Calculated properties

compound  space group  system  method  defect formation enthalpy ΔHf [eV]
Sc8C3O  R-3m, rhombohedral  V_Sc⁰ (next to 2 C and 1 O), 48-atom supercell, referenced to the pure elements  GGA-PBEsol  3.41